Computed values

LAK on r2SCAN geometries gives an H atom (neighbours Ga at 1.66 Å (which has 4 O), In at 1.99 Å (4 O); nearest O at 2.56 and 2.69 Å) at an O vacancy holding one H (charge +1; as H on metal; the missing O was bonded to 2 In and 1 Ga; nearest metals Ga at 1.8 Å, In at 2.1 Å, In at 2.6 Å, In at 3.2 Å and In at 3.7 Å) in amorphous multicomponent oxide with In, Ga and Zn cations in a mole ratio of 3:1:1 (remark: such values missed their lab check, which had only other elements; a learned potential made the glass) a ²H C_Q of 0.057 MHz and an EFG asymmetry parameter η of 0.54.
LAK on r2SCAN geometries gives an H atom (neighbours Zn at 1.62 Å (which has 3 O), In at 2.00 Å (5 O), In at 2.44 Å (5 O); nearest O at 2.58 and 2.67 Å) at an O vacancy holding one H (charge +1; as H on metal; the missing O was bonded to 3 In and 1 Zn; nearest metals Zn at 1.9 Å, In at 2.1 Å, In at 2.2 Å, In at 2.8 Å and Zn at 3.0 Å) in amorphous multicomponent oxide with In, Ga and Zn cations in a mole ratio of 5:1:3 (remark: such values missed their lab check, which had only other elements; a learned potential made the glass) a ²H C_Q of 0.054 MHz and an EFG asymmetry parameter η of 0.47.
HSE06 on r2SCAN geometries predicts that an H atom (neighbours Ga at 1.60 Å (which has 4 O), In at 2.31 Å (5 O); nearest O at 2.58 and 2.63 Å) at an O vacancy holding one H (charge +1; as H on metal; the missing O was bonded to 2 In and 2 Ga; nearest metals Ga at 1.9 Å, Ga at 2.4 Å, In at 2.4 Å, In at 2.8 Å and In at 3.4 Å) in amorphous In-Ga-Zn oxide (In:Ga:Zn = 2:3:1) (remark: such values missed their lab check, which had only other elements; a learned potential made the glass) has a ²H C_Q of 0.067 MHz and an EFG asymmetry parameter η of 0.17.
LAK on r2SCAN geometries predicts that an H atom (neighbours In at 1.91 Å (which has 5 O), In at 2.01 Å (5 O), In at 2.43 Å (6 O); nearest O at 2.50 and 2.55 Å; H at 2.17 Å) at an O vacancy holding two H (charge 0; as two H on metals; the missing O was bonded to 2 In and 1 Ga; nearest metals Ga at 2.0 Å, In at 2.0 Å, In at 2.2 Å, Ga at 3.2 Å and Ga at 3.4 Å) in amorphous multicomponent oxide with In, Ga and Zn cations in a mole ratio of 3:2:1 (remark: such values missed their lab check, which had only other elements; a learned potential made the glass) has a ²H C_Q of 0.049 MHz and an EFG asymmetry parameter η of 0.28.
DFT (r2SCAN) gives an H atom (neighbours Ga at 1.56 Å (which has 3 O); nearest O at 2.79 and 2.82 Å) at an O vacancy holding one H (charge +1; as H on metal; the missing O was bonded to 3 Ga; nearest metals Ga at 1.9 Å, Ga at 2.2 Å, Ga at 2.2 Å, Ga at 3.2 Å and Ga at 3.4 Å) in Ga2O3 in the amorphous phase (remark: such values missed their lab check, which had only other elements; a learned potential made the glass) a ²H C_Q of 0.078 MHz and an EFG asymmetry parameter η of 0.09.
HSE06 on r2SCAN geometries predicts that an H atom (neighbours Zn at 1.68 Å (which has 3 O), In at 1.86 Å (4 O), Zn at 1.99 Å (4 O); nearest O at 2.46 and 2.50 Å) at an O vacancy holding two H (charge +2; as one H on metal and a hydroxyl; the missing O was bonded to 1 In and 3 Zn; nearest metals Zn at 1.7 Å, In at 1.9 Å, Zn at 2.2 Å, Zn at 2.7 Å and In at 3.3 Å) in a-In-Zn-O (cation ratio In:Zn = 1:2) (remark: such values missed their lab check, which had only other elements; a learned potential made the glass; the sign means little, as η is near 1) has a ²H C_Q of -0.052 MHz and an EFG asymmetry parameter η of 0.94.
LAK on r2SCAN geometries predicts that an H atom (of a hydroxyl; nearest O at 0.973 and 2.02 Å; its O has In at 2.10 Å (which has 6 O), In at 2.27 Å (6 O), In at 2.48 Å (7 O)) at interstitial H (charge +1; as a hydroxyl; nearest metals In at 2.4 Å, In at 2.4 Å, In at 2.5 Å, In at 2.7 Å and In at 3.5 Å) in In2O3 in the amorphous phase (remark: such values missed their lab check, which had only other elements; a learned potential made the glass; the structure isn't a minimum in HSE06) has a ²H C_Q of 0.271 MHz and an EFG asymmetry parameter η of 0.04.
LAK on r2SCAN geometries gives an H atom (of a hydroxyl; nearest O at 0.981 and 1.88 Å; its O has In at 2.16 Å (which has 6 O), In at 2.25 Å (5 O)) at interstitial H (charge +1; as a hydroxyl; nearest metals In at 2.6 Å, In at 2.6 Å, In at 2.6 Å, In at 2.8 Å and In at 3.4 Å) in amorphous In-Zn oxide (In:Zn = 5:1) (remark: such values missed their lab check, which had only other elements; a learned potential made the glass) a ²H C_Q of 0.246 MHz and an EFG asymmetry parameter η of 0.07.